First-principles data

Q: What does DD-RSH-CAM give for interstitial potassium in cubic La2O3 (Ia-3, cubic) (remark: this charge state isn't settled)?
A: The distance from the K atom to its nearest neighbour, O (charge +1) is 2.59 Å and the distance from the K atom to its nearest neighbour, O (charge 0) is 2.57 Å.

Q: What does DFT-HSE06 give for potassium replacing niobium in zeta-Nb2O5?
A: The distance from the K atom to its nearest neighbour, O (charge +4) is 2.41 Å, the displacement of the K atom from the lattice site (charge +4) is 0.66 Å, the distance from the K atom to its nearest neighbour, O (charge +3) is 2.42 Å, the displacement of the K atom from the lattice site (charge +3) is 0.62 Å, the distance from the K atom to its nearest neighbour, O (charge 0) is 2.41 Å and the displacement of the K atom from the lattice site (charge 0) is 0.68 Å.

Q: What does DD-RSH-CAM give for potassium replacing niobium in rhombohedral LiNbO3 (R3c, rhombohedral)?
A: The distance from the K atom to its nearest neighbour, O (charge +4) is 2.52 Å, the displacement of the K atom from the lattice site (charge +4) is 0.44 Å, the distance from the K atom to its nearest neighbour, O (charge +2) is 2.57 Å, the displacement of the K atom from the lattice site (charge +2) is 0.37 Å, the distance from the K atom to its nearest neighbour, O (charge 0) is 2.39 Å and the displacement of the K atom from the lattice site (charge 0) is 0.41 Å.

Q: What does DD-RSH-CAM give for potassium replacing silicon in sinoite (N2OSi2)?
A: The distance from the K atom to its nearest neighbour, O (charge 0) is 2.30 Å and the displacement of the K atom from the lattice site (charge 0) is 2.70 Å.